Calculated properties

Compound, Space group, Case, Functional, Remark, Result
reaction TiCpCl3* + Al(CH3)3* → Al(CH3)3Cl* + TiCpCl2* on Al-terminated γ-TiAl(110), -, -, optB88-vdW//rev-vdW-DF2, "the same calculation in rev-vdW-DF2 missed its lab check; only an estimate, as no saddle converged", activation barrier from the separately adsorbed reactants 0.30 eV
cubic Mo, Im-3m, "self-supporting film (orientation (110), thickness 1.12 nm), 5-atomic-layer slab, ordered N adsorption on the top side at a coverage of 7.1 × 10¹⁴ atoms/cm², conduction along [1-1-1] at 300 K", PBEsol on rescaled r2SCAN geometries, not checked against measurements, ballistic conductance per width 14.1 G₀/nm; ballistic conductance per cross-sectional area 0.987 ×10¹⁵ S/m²; ratio to the bulk's ballistic conductance per area 0.764; ratio to the bulk's conductivity (at the same constant relaxation time) 0.526; ratio to the clean film's ballistic conductance (along the same crystal direction) 0.694
gas-phase electron-impact dissociative ionization e + IrH2Cl → IrH2⁺ + Cl + 2e, -, -, PBE0-D3(BJ)//ωB97X-D3(BJ), not checked against measurements, thermochemical threshold energy at 0 K 12.19 eV
gas-phase dissociative electron attachment e⁻ + GaF3(NCMe) → GaF2(NCMe) + F⁻, -, NCMe: acetonitrile, PBE0-D3(BJ)//ωB97X-D3(BJ), not checked against measurements, thermochemical threshold energy at 0 K 2.24 eV